First-principles data

[r²SCAN+rVV10] hydrogenated a-Si containing 10 atomic percent hydrogen (represented by H12Si108), reaction Si-Si + H2S → Si-SH + H-Si of one molecule with one Si-Si bond, at one 2.36 Å bond picked as typical, with the attacked Si bonded to 4 Si, and the leaving Si to 4 Si at angles of 88°, 102° and 111° to the bond, in the product (remark: a learned potential made the glass; other bonds change too): distance from the attacked Si to the leaving Si = 3.36 Å, distance from the attacked Si to the molecule's S = 2.73 Å, distance from the molecule's S to the transferred H = 3.14 Å, distance from the leaving Si to the transferred H = 1.53 Å
[HSE06 on r²SCAN geometries] reconstructed amorphous InGaZnO4 with OH, recoil ejection of Ga from the surface, Ga recoil perpendicular to and away from the surface, site 1.74 Å below the outermost atom, 4 Ga–O surface bonds, cell area 1.16 nm², 0 K (remark: not checked against measurements; a learned potential made the glass): frozen-atom removal energy (to take neutral Ga far away with every atom frozen) = 11.47 eV
[r²SCAN+rVV10] adsorbed niobium cluster of 2 atoms on clean InP(110), lowest energy found, reactions with the surface allowed (remark: this method missed its lab check; an atom lies within the surface; the lowest form lies wholly beneath the top layer; it reacts with the surface, and a lower structure may well be missing): energy per atom relative to the bulk metal = 0.86 eV, binding energy per atom against free atoms (positive if bound) = 5.90 eV
[HSE06 ΔSCF on r²SCAN+rVV10 geometries] hydroxylated m-ZrO2(-111) at a bridging OH coverage of 4.5 nm⁻², surface O atom (bonded to Zr, and to Zr of the adsorbate; 0.3 Å above the adsorbate-free surface's top heavy atom) beside the adsorbed product of the step O-H* + (O)2Zr(C5H5)(NMe2)* → (O)3Zr(C5H5)* + HNMe2 (earlier: ZrCp(NMe2)3 binds at O-H and loses NMe2 as HNMe2, then the grafted group loses NMe2 as HNMe2 to another O-H), surface coverage 0.75 nm⁻² (remark: its lab check passed, but had no case like this; the product may have lower forms): core-level O 1s binding energy (from the vacuum level of the adsorbate-free surface, calibrated to one measured line) = 534.16 eV, core-level O 1s binding-energy shift (relative to the substrate's own line) = -0.47 eV
[PBEsol + Landauer transport] Ta impurity in the coherent twin boundary (Σ3 [1-10](111) symmetric tilt) of FCC Ir, occupying Ir lattice sites, 5.21 solutes per nm² (remark: the same calculation in r2SCAN missed its lab check on pure metals' clean boundaries; may not be converged): specific resistance added to the clean boundary's = 0.289 fΩ m², specific resistance = 0.386 fΩ m², mean electron reflection probability = 42.5 %, Landauer conductance per area = 1.102 ×10¹⁵ S/m²
[HSE] wurtzite ZnO (P63mc), Cu on Zn's site next to Si on Zn's site, charge +2, spin 1/2, about C1 symmetry, nucleus: O with 1 Cu at 1.88 Å and 3 Zn at 1.98 to 2.00 Å, 1.88 Å from the atom with the most spin: net p spin on the atom (in its PAW sphere) = 0.051 electrons
[G0W0@ωB97X-D3(BJ)//ωB97X-D3(BJ)] gaseous MoFCl5, name: pentachlorofluoromolybdenum (remark: not checked against measurements): binding energy of occupied level 13 (counted from the highest, with levels of like energy grouped) = 25.3 eV, binding energy of occupied level 14 (counted from the highest, with levels of like energy grouped) = 25.9 eV, binding energy of occupied level 15 (counted from the highest, with levels of like energy grouped) = 36.1 eV
[LAK on r²SCAN geometries] amorphous oxide of In and Ga in the atomic ratio 1:5, Ga atom (bonded to 4 O; 2.53 Å from the defect) at interstitial H (charge +1; as a hydroxyl; nearest metals Ga at 2.4 Å, Ga at 2.5 Å, Ga at 2.7 Å, Ga at 2.7 Å and In at 3.5 Å) (remark: such values missed their lab check; a learned potential made the glass; includes a lasting rearrangement of the glass): quadrupole coupling C_Q of ⁷¹Ga = -27.5 MHz
[DFT-LDA] Tm-doped polar orthorhombic Hf0.5Zr0.5O2 (Pca2₁) with Tm on 12.5% of cation sites and charge-compensating vacancies on 3.12% of O sites, fully relaxed, one Hf14Zr14Tm4O62 special quasirandom structure (SQS), single-domain, x_1 along the long axis and x_3 along P, with P referenced to fluorite (remark: not checked against measurements): piezoelectric constant d31 = 4.8 pm/V, piezoelectric constant d32 = -3.9 pm/V, piezoelectric constant d15 = 5.0 pm/V, piezoelectric constant d24 = 14.7 pm/V
[r²SCAN+rVV10] α-cristobalite SiO2(101) surface with 4.9 single silanol groups per nm², band of the O-H stretch of hydrogen-bonded OH bonded to Si (the higher in wavenumber of 2 such; one mode per cell) at the reacting site after the step O-MoCl4* + H2O → O-MoCl3(OH)* + HCl (earlier: MoCl5 binds at O-H and loses Cl as HCl), cell area 1.6 nm² (remark: such values missed their lab check in r2SCAN+rVV10; the product may have lower forms; rough for a hydrogen-bonded group): anharmonic wavenumber (Morse estimate) = 3440 cm-1
[PBEsol ΔSCF on r²SCAN+rVV10 geometries] AlN(0001) surface with three F atoms per four surface Al atoms, Mo atom (bonded to 2 O and 2 Cl, and to F of the surface) of intact adsorbed MoO2Cl2, surface coverage 1.00 nm⁻² (remark: its lab check passed, but had no case like this; the slab has an unscreened polarization field; the slab's own field lowers the top's lines by roughly 0.55 eV against the substrate's; its calibration, in a metal, may not carry over; a bond of the surface opens; less sure, as electrons probably drifted into a level that the hole pulls down; functionals disagree widely; less sure for a transition metal in a compound): core-level Mo 3d5/2 binding energy (from the vacuum level of the adsorbate-free surface, calibrated to one measured line) = 239.27 eV
[LAK on r²SCAN geometries] amorphous oxide with a metal composition of In:Ga:Zn = 5:1:6, O atom (bonded to 3 In and 1 Zn; 2.68 Å from the defect) at interstitial H (charge -1; as H on metal; nearest metals In at 1.9 Å, In at 2.1 Å, Zn at 2.7 Å, Zn at 2.9 Å and In at 3.1 Å) (remark: such values missed their lab check; a learned potential made the glass; usually not the lowest form at this charge): quadrupole coupling C_Q of ¹⁷O = -1.11 MHz
[r²SCAN ΔSCF on r²SCAN+rVV10 geometries] OH-terminated anatase TiO2(001) (4.7 terminal OH nm⁻²), surface Ti atom (bonded to 5 O, and to N of the adsorbate; 1.6 Å below the adsorbate-free surface's top heavy atom) beside intact adsorbed HNMe2, surface coverage 0.78 nm⁻² (remark: the real surface's full reconstruction is left out; its calibration, in a metal, may not carry over; at best metastable, as a reacted form is lower; less sure for a transition metal in a compound): core-level Ti 2p3/2 binding energy (from the vacuum level of the adsorbate-free surface, calibrated to one measured line) = 463.34 eV
[LAK on r²SCAN geometries] amorphous In-Ga-Zn oxide (In:Ga:Zn = 1:2:1), O atom (bonded to 3 Ga; 3.73 Å from the defect) at interstitial H (charge -1; as a hydroxyl; nearest metals Ga at 2.2 Å, Zn at 2.4 Å, Zn at 2.5 Å, Ga at 2.5 Å and Zn at 2.6 Å) (remark: such values missed their lab check; a learned potential made the glass; metals trap two of the electrons, and in HSE06 such forms are almost never as stable as charge +1; includes a lasting rearrangement of the glass): quadrupole coupling C_Q of ¹⁷O = 5.22 MHz
[r²SCAN+rVV10] Si(111) with a single hydrogen atom chemisorbed on each first-layer silicon atom, etch step (*Si)Si(OH)3 + H(g) → *Si• + SiH(OH)3(g) (H• breaking the last Si-Si back bond), 1.15 nm² surface cell (remark: this method missed its lab check on barriers; a lower path may exist; a state is metallic, and so sensitive to the k-mesh; semilocal DFT tends to lower or remove radicals' barriers): transition-state energy (relative to the separated reactants) = 0.48 eV
[LAK ΔSCF on r²SCAN geometries] amorphous oxide of In and Zn in the atomic ratio 2:1, In atom (with a share of the trapped electrons; neighbours O at 2.11, 2.21, 2.27 and 2.52 Å; nearest metal In at 2.86 Å; 1.65 Å from the defect) at an O vacancy (charge 0; the missing O was bonded to 3 In and 1 Zn; nearest metals In at 1.6 Å, Zn at 1.8 Å, In at 2.0 Å, In at 2.9 Å and In at 3.7 Å) (remark: not checked against measurements; a learned potential made the glass; includes a lasting rearrangement of the glass): core-level In 3d binding-energy shift (relative to its element's mean in the defect-free film) = -0.06 eV